Simulation summary

[r2SCAN+U] Mo6Mg2GdLiO16 [P3m1, trigonal] (remark: the magnetic order is undecided): maximum magnetic moment on an individual atom = 6.84 Bohr magnetons, saturation magnetisation μ_0M_s = 0.27 T, energy gain of the FM state over the most stable alternative spin configuration = 0.0 meV per magnetic atom
[r2SCAN] Hf6BaRbN9 [P312, trigonal]: ΔHf = -1.7 eV per atom
[r2SCAN+rVV10] BiTl2RbSe3 (111) [P213, cubic]: E_surf = 0.4 J m-2
[HSE06] In2Cs2SiSe6 [I4/mcm, tetragonal]: calculated Eg = 3.2 eV
[r2SCAN] InAg2Sc (211) [Fm-3m, cubic]: E_surf = 1.2 J m-2
[r2SCAN] Sn4Hf5 (11-20) [P63/mcm, hexagonal]: E_surf = 1.5 J m-2
[r2SCAN] Al2Co3Si [P-3m1, trigonal]: density = 6.53 g/cm3, energy above the convex hull of competing phases = 3 meV per atom, atomization energy per atom = 4.86 eV per atom, DOS at the Fermi level = 0.32 per eV per atom
[r2SCANh] Ta7V7MoPoO40 [Cm]: average volume per atom = 16 Å3/atom
[r2SCAN] Ru5Pd2 [R-3m]: density = 12.24 g/cm3, energy above the convex hull of competing phases = 48 meV per atom, atomization energy per atom = 5.62 eV per atom, DOS at the Fermi level = 0.83 per eV per atom
[r2SCAN+rVV10] ordered Ge0.125Si0.875C [P3m1, trigonal]: B0 = 225 GPa
[r2SCAN] Sc8LaGe2S8 [P2/m, monoclinic]: magnetic moment = 0.0 μ_B/atom
[r2SCAN] Ba2HfO4 [I4/mmm]: average volume per atom = 17 Å3/atom